DFT results

ordered LaCuAl₀.₅In₀.₅Ga₂ in Pmm2 was studied in MACE-MPA-0 (machine-learned potential), where its volume per atom equals 20 Å³ per atom.
VHfS₄ in I4̄ (FM state) was studied in DFT (r2SCAN), where its degree of spin polarisation around E_F equals 98.71 % and its largest local magnetic moment (spin contribution) equals 0.987 Bohr magnetons.
Li₄OBr₂ in I4/mmm (+2% (110) biaxial strain) was studied in AM05 (remark: doubtful), where its hole effective mass m_h* harmonically averaged over directions equals 2.328 m₀.
Within DFT (r2SCAN), MnNi₂In₃ in P4/mmm (P = 1.5 GPa) is found to have a volume per atom of 16 Å³ per atom.
Xe in Fm3̄m (P = 2 GPa) was studied in PBEsol+D3, where its volume per atom equals 44 Å³ per atom.
FePd6Co in P4/mmm was studied in PET-OMat-S (machine-learned potential), where its formation energy equals 0.0 eV/atom.
Within hybrid DFT (HSE06), SrLaZnNbO₆ in P1 (using the BaLaZnNbO₆ cell parameters) is found to have a calculated minimum direct energy gap of 5.034 eV.
Lu₂TiNbO₇ in Cmcm was studied in hybrid DFT (HSE06), where its magnetization M equals 0.1 μB/atom.